DFT results

| compound | symmetry | functional | result |
|---|---|---|---|
| La$_2$Rh$_4$CuGa$_3$ | P$\bar{4}$m2, #115 | DFT-r2SCAN | average net Bader charge per La atom 1.62 e; average net Bader charge per Rh atom -0.94 e; average net Bader charge per Cu atom -0.08 e; average net Bader charge per Ga atom 0.20 e |
| NbZnAl$_2$ | I$\bar{4}$m2, #119 | DFT-r2SCAN | V$_{zz}$ at the Nb nucleus -5.23 ×10²¹ V/m²; asymmetry parameter of the electric field gradient at Nb 0.00; magnitude of the Nb quadrupole coupling constant 40.5 MHz; highest zero-field quadrupole resonance frequency of the Nb nuclei 6.74 MHz; V$_{zz}$ at the Zn nucleus -3.63 ×10²¹ V/m²; asymmetry parameter of the electric field gradient at Zn 0.00 |
| Ca$_2$InSi | Amm2, #38 | DFT-r2SCAN | average net Bader charge per Ca atom 1.37 e; average net Bader charge per In atom -1.13 e; average net Bader charge per Si atom -1.61 e |
| CaPd$_4$CuGa$_2$ | R$\bar{3}$m, #166 | DFT-r2SCAN | bare conduction-electron plasma energy E$_p$ 5.71 eV; smallest principal value of unscreened ħω_p 4.51 eV; lowest volume plasmon energy E$_p$ 11.84 eV; −ε$_1$/ε$_2$ at 633 nm 0.38; total solar absorptance of an opaque surface 34 %; luminous transmittance of a 10 nm thick film 34 % |
| SrLa2IrO6 | P21/c | DFT-r2SCAN | C$_{11}$ 198 GPa; C$_{12}$ 138 GPa; C$_{13}$ 100 GPa; C$_{22}$ 208 GPa; C$_{23}$ 92.3 GPa; C$_{33}$ 180 GPa |
| Sr$_2$ScRh$_4$Sb$_3$ | P$\bar{4}$m2, #115 | DFT-r2SCAN | ε$_2$ at 3 eV excluding the intraband (Drude) term 13; ε$_2$ at 5 eV excluding the intraband (Drude) term 6.1 |
| Li4AlIrO6 | C2 | DFT-r2SCAN | site-resolved magnetic moment (Ir) 0.86 μB |
| manganese silicon telluride (Mn$_3$Si$_2$Te$_6$) | P$\bar{3}$1c, #163 | r²SCAN+rVV10 shifted to the HSE06 gap | computed excess of the optical onset over the energy gap 0.88 eV; photon energy at which the direct absorption coefficient reaches 10 μm⁻¹ 2.26 eV; coefficient of direct absorption for 589 nm light 2.2 per μm; limiting efficiency of a 0.5-micrometre-thick solar cell based on the direct absorption spectrum 13.2 % |
| ZrP2 | Pnma | DFT-r2SCAN | bulk modulus B 131 GPa |
| Cs2AmTe3O12 | R-3m | DFT-r2SCAN | computed smallest direct band-gap energy E$_g$,dir 1.24 eV; computed band-gap energy (incl. SOC) 0.68 eV |
| Ca2IrO4 | I41/acd | DFT-r2SCAN | magnetic polarization J 0.13 T; spin polarisation at the Fermi level -81 % |
| K$_3$CdPu$_2$O$_9$ | Cm, #8 | r²SCAN+U | number of electrons in occupied 5f states per Pu atom 4.7; occupied Pu 5f band center relative to the valence band maximum -2.42 eV; number of electrons in occupied 2p states per O atom 4.6; occupied O 2p band center relative to the valence band maximum -2.57 eV |
| Sr3Cu4Au2 | C2/m | DFT-r2SCAN | bare conduction-electron plasma energy E$_p$ 5.03 eV; smallest principal value of unscreened ħω_p 4.03 eV; lowest volume plasmon energy E$_p$ 7.50 eV; −ε$_1$/ε$_2$ at 633 nm 0.41; total solar absorptance of an opaque surface 41 %; luminous transmittance of a 10 nm thick film 41 % |
| K2BaPa2O7 | I4/mmm | DFT-r2SCAN | electron band mass 16.00 m0 |
| Li$_2$C$_6$H$_4$O$_8$S$_2$·2H$_2$O | P$\bar{1}$, #2 | r²SCAN+rVV10 | bulk modulus B 29 GPa |
| BaScGe | P4/nmm, #129 | r²SCAN+rVV10 | number of electrons in occupied 4p states per Ge atom 3.9; centroid of the occupied Ge 4p PDOS (E$_F$ = 0) -2.17 eV |